| Crystal | Space group | Functional | DOS near E_F (about ±0.2 eV) [states/eV per atom] | Spin polarization around the Fermi energy [%] | Highest spin moment of any atom [μB] |
|---|---|---|---|---|---|
| Ga3Co4Ta | I4/mmm, No. 139 | mBEEF | 0.285 | 7.79 | 0.819 |